formula & symmetry & case & functional & result \\
\hline
Co₂FeRuY₄ & Pm & - & MGGAC & magnetic moment per atom 0.43 μ_B/atom \\
Al₂C₂NbZr₃ & P3̄m1 & - & PBEsol & cell volume per atom 16.3 Å³/atom \\
Ge2Si11C & Imm2 & +1.6% biaxial strain in the (100) plane & r2SCAN & distance from C to its farthest first-shell neighbor 2.153 Å; εzz (z normal to the (100) plane) -0.768 % \\
MnPt₂Se₆ & C2/m & spins ferromagnetic & r2SCAN+rVV10 & cell volume per atom 22.4 Å³/atom \\